A substitutional S impurity at the O site next to a substitutional Sn impurity at the Hf site in monoclinic hafnium(IV) oxide (charge -1, spin 1/2, on the O site with 3 Hf at a mean 2.08 Å, about C1 symmetry, nucleus: S with 1 Sn at 2.38 Å, 3 Hf at 2.39 to 3.06 Å and 1 O at 2.69 Å, part of the defect, 2.38 Å from the atom with the most spin) was studied in r2SCAN on HSE06 geometries (remark: this charge is never the stable one; the isotropic part lacks core polarization), where its ³³S Fermi contact hyperfine coupling equals 44.5 MHz and its dipolar part T of the ³³S hyperfine tensor (A∥ = A_iso + 2T) equals 14.6 MHz.
S on O's site in HfZrO4 (Pc) (polar orthorhombic phase, Hf and Zr in alternate (001) planes, charge +3, spin 1/2, on the O site with 2 Hf and 1 Zr at a mean 2.11 Å, about C1 symmetry, nucleus: S with 1 O at 1.64 Å, 1 Zr at 2.46 Å and 3 Hf at 2.51 to 3.03 Å, part of the defect and with the most spin) was studied in DD-PBE0 on HSE06 geometries (remark: this charge is never the stable one; the isotropic part lacks core polarization), where its ³³S Fermi contact hyperfine coupling equals 111 MHz and its dipolar part T of the ³³S hyperfine tensor (A∥ = A_iso + 2T) equals 47.1 MHz.
Bi on Si's site next to S on Si's site in diamond cubic Si (Fd-3m) (charge 0, spin 1/2, about Cs symmetry, nucleus: S with 3 Si at 2.30 to 2.33 Å, part of the defect, 2.33 Å from the atom with the most spin) was studied in DFT-HSE06 (remark: probably depends on the cell's size; the isotropic part lacks core polarization), where its ³³S Fermi contact hyperfine coupling equals 153 MHz and its dipolar part T of the ³³S hyperfine tensor (A∥ = A_iso + 2T) equals 3.29 MHz.
Within DFT-HSE06, Mn on Ga's site next to S on N's site in wurtzite GaN (P63mc) (charge 0, spin 5/2, about Cs symmetry, nucleus: S with 3 Ga at 2.23 to 2.25 Å and 1 Mn at 2.33 Å, part of the defect, 2.33 Å from the atom with the most spin) (remark: the isotropic part lacks core polarization) is found to have a ³³S Fermi contact hyperfine coupling of 5.98 MHz and a dipolar part T of the ³³S hyperfine tensor (A∥ = A_iso + 2T) of 0.69 MHz.